DFT results

* C₁₄H₈Se₂ [P2₁/c]: r²SCAN+rVV10 electron band mass 2.80 m_0
* Ca2AuO2Cl [R-3m]: r²SCAN shifted to the HSE06 gap direct-transition absorption onset at α = 1 × 10⁴ cm⁻¹ 4.11 eV, calculated blueshift of the absorption onset from the bandgap 0.09 eV, direct-transition absorption onset at α = 10 × 10⁴ cm⁻¹ 4.18 eV, direct-transition absorption coefficient α(589 nm) 0.00 per μm, ideal solar cell efficiency η (thickness L = 0.5 μm, direct absorption) 0.0 %
* BaAl2GeS6 [P1]: r²SCAN dE_g/dP -30.0 meV/GPa, calculated V(dE_g/dV) 1.06 eV, calculated a_V (lowest direct gap) 1.45 eV, bulk modulus 35.4 GPa
* Ga₂Li₂SeTe₃ [C2]: r²SCAN+rVV10 formation energy from the elements -0.79 eV/atom
* As₂Bi₄S₃ [P3̄m1]: r²SCAN+rVV10 elastic shear modulus 28.2 GPa, Young modulus 69.5 GPa, ν 0.24, crystallographic density D_x 7.57 g/cm^3, bulk modulus 40.1 GPa, A_U 1.5
* Rb2SnGe3O9 [P63/m]: r²SCAN average Bader charge of Rb 0.89 e, average Bader charge of Sn 2.69 e, average Bader charge of Ge 2.48 e, average Bader charge of O -1.32 e
* AlCuMg [Cmcm]: r²SCAN lightness (L*) 86, colour parameter a* 1, CIELAB b* -3, chroma (C*_ab) 3
* BCaIr₂Zn₂ [P4/mmm]: r²SCAN wavelength of the reflectance dip 520 nm, reflectance at the local minimum of the reflection spectrum 36 %
* Cr₃W [Cmcm]: HSE06 calculated energy band gap 0.00 eV
* O₂PtRb₅Se [P4/mmm]: r²SCAN+rVV10 unsigned on-site spin magnetic moment (Pt, w/ SOC) 0.38 μB, unsigned on-site spin magnetic moment (O, w/ SOC) 0.20 μB
* AcH2F6 [C2/m]: r²SCAN electron effective mass along b 16 m_0, electron m* at 24° relative to the a–b plane normal 32 m_0, electron effective mass along a direction 5° from [101̄] 41 m_0
* Ba8Sr2Ag [C2/m]: r²SCAN (remark: metallic, and in good metals electrons carry most of the heat) ratio of bulk modulus to shear modulus 1.68, longitudinal wave velocity 2.24 km s⁻¹, transverse sound velocity 1.29 km s⁻¹, Debye velocity 1.43 km s⁻¹, θ_Debye 108 K, theoretical minimum κ_L 0.17 W/(m K)
* BLa₂Ru₂Si₂ [C2/m]: r²SCAN d_NN(Ru–B) 1.97 Å, d_NN(Ru–Si) 2.37 Å, d_NN(La–B) 2.84 Å
* Cs2PdCdH6 [Fm-3m]: r²SCAN shifted to the HSE06 gap direct-transition absorption coefficient α(589 nm) 12 per μm, ideal solar cell efficiency η (thickness L = 0.5 μm, direct absorption) 23.1 %
* Ca₁₂SrZn₆ [Im3̄]: r²SCAN plasma frequency ω_p 2.06 eV, √⟨v_F²⟩ 2.70 ×10⁵ m/s, resistivity–mean free path product (ρλ) 33.8 ×10⁻¹⁶ Ω m²
* K3Pr2AcSe6 [C2/m]: r²SCAN+rVV10 m_e* (DOS) 1.2 m_0, conduction band effective density of states N_c at 300 K 3.4e+19 cm^-3, splitting between the lowest and second-lowest conduction bands 0.33 eV, hole mass 0.94 m_0, valence band DOS mass 1.6 m_0, N_V (300 K) 5.3e+19 cm^-3
* Cu₄MnZn [C2/m]: r²SCAN V/N 12.3 Å³/atom
* Y2ZrIn3 [P4/mmm]: r²SCAN electron occupation of the 5p subshell per indium atom 2.2, band center ε_5p − E_F of occupied In states -2.36 eV
* C₉H₈O [P2₁/c]: r²SCAN+rVV10 crystallographic density D_x 1.32 g/cm^3
* cubic BaTiO3 [Pm-3m]: r²SCAN average Bader volume of Ba 20.2 Å^3, average Bader volume of Ti 7.0 Å^3, average Bader volume of O 12.2 Å^3
* NiRh₂Te₄ [C2/m]: r²SCAN ρ × λ (worst axis) 46.3 ×10⁻¹⁶ Ω m²
* B₂K₂NpO₆ [R3̄m]: HSE06 calculated energy band gap 3.73 eV
* BiC₂NaO₆ [Pmc2₁]: r²SCAN formation energy from the elements -1.59 eV/atom
* B₂CNi₂Yb [I4/mmm]: r²SCAN band center ε_2p − E_F of occupied B states -4.77 eV, electron occupation of the 2p subshell per carbon atom 3.3, band center ε_2p − E_F of occupied C states -4.71 eV
* AuBiSb [P2₁3]: r²SCAN+rVV10 C11 125 GPa, C12 58.6 GPa, C44 21.2 GPa
* La5AuSe4 [Immm]: r²SCAN+rVV10 interband part of Im ε(ω) at a photon energy of 0.5 eV 50, interband part of Im ε(ω) at a photon energy of 0.75 eV 43, interband part of Im ε(ω) at a photon energy of 1 eV 27, interband part of Im ε(ω) at a photon energy of 1.25 eV 13, interband part of Im ε(ω) at a photon energy of 1.5 eV 8.9, interband part of Im ε(ω) at a photon energy of 2 eV 3.4
* La₄PPtS₂ [P2/m]: r²SCAN+rVV10 reflectance (λ = 450 nm) 25 %, reflectance (λ = 550 nm) 22 %, reflectance (λ = 633 nm) 18 %, reflectance (λ = 650 nm) 20 %
* ClCrInO₄ [C2/m]: r²SCAN shifted to the HSE06 gap direct-transition absorption onset at α = 1 × 10⁴ cm⁻¹ 3.73 eV, calculated blueshift of the absorption onset from the bandgap 0.11 eV, direct-transition absorption onset at α = 10 × 10⁴ cm⁻¹ 3.93 eV, direct-transition absorption coefficient α(589 nm) 0.00 per μm, ideal solar cell efficiency η (thickness L = 0.5 μm, direct absorption) 0.4 %
* CaLa₄Y [P4/mmm]: r²SCAN net magnetization 0.00 μB/atom
* HfLa₃P₄ [Cmmm]: r²SCAN interband part of Im ε(ω) at a photon energy of 3 eV 9.3, interband part of Im ε(ω) at a photon energy of 5 eV 9.9
* La2Pt6InB [R-3m]: r²SCAN plasma frequency ω_p 1.98 eV, √⟨v_F²⟩ 3.83 ×10⁵ m/s, resistivity–mean free path product (ρλ) 53.1 ×10⁻¹⁶ Ω m², ħω_p,min 1.85 eV, maximum Drude plasma frequency 2.04 eV, resistivity scaling figure of merit ρλ for the best axis 50.9 ×10⁻¹⁶ Ω m²
* Ag₂CaF₈ [I422]: r²SCAN electric field gradient V_zz at F 20.8 ×10²¹ V/m², F-site field-gradient asymmetry parameter 0.07